DFT results

monoclinic SrWGaO5 (space group No. 15); DFT-HSE06; density of states within about 0.4 eV of the Fermi energy 0.207 states/eV per atom
tetragonal Ta2Mo (space group No. 139); r2SCAN+SOC; density of states within about 0.2 eV of the Fermi energy 0.919 states/eV per atom; avg. Fermi velocity v_F 4.818 10⁵ m/s
BaSrRhGe (space group R3m), (11-20) surface, 8.6 Å film; r2SCAN+SOC; surface formation energy 0.58 J m⁻²
trigonal Hf2ZrNbS8 (space group No. 156), P on the S site (site 1 of 8), 1 of 24 replaced; HSE06+D3(BJ); substitutional energy 3.02 eV